DFT results

Compound; System; Theory; Remark; Result
bare C54 TiSi2(001) surface; "MoO2Cl2 adsorbed on a full inhibitor layer of acetylacetone (enol) (bound by Hacac → C5H7O2* + H*; 2.6 per nm²), 1.57 nm² of surface per supercell"; transition-state theory on r2SCAN+rVV10; "not checked against measurements; the adsorbed precursor is ionized, so this holds only at about one per cell; the slab has a lower form; with estimated vibrations"; "activation energy for molecular desorption from the Arrhenius equation at 400 °C 0.92 eV; log10 of the pre-exponential factor for molecular desorption in s⁻¹ at 400 °C 16.4; log10 of the rate coefficient for molecular desorption in s⁻¹ at 250 °C 7.6; log10 of the rate coefficient for molecular desorption in s⁻¹ at 400 °C 9.6; log10 of the rate coefficient for molecular desorption in s⁻¹ at 550 °C 10.8"
clean (100)-oriented TiN surface; 1-hexyne adsorbed, 1.16 nm² of surface per supercell; transition-state theory on r2SCAN+rVV10; not checked against measurements; "activation energy for molecular desorption from the Arrhenius equation at 250 °C 1.14 eV; log10 of the pre-exponential factor for molecular desorption in s⁻¹ at 250 °C 19.0; log10 of the rate coefficient for molecular desorption in s⁻¹ at 150 °C 5.3; log10 of the rate coefficient for molecular desorption in s⁻¹ at 250 °C 7.9; log10 of the rate coefficient for molecular desorption in s⁻¹ at 350 °C 9.7; log10 of the rate coefficient for molecular desorption in s⁻¹ at 450 °C 10.9"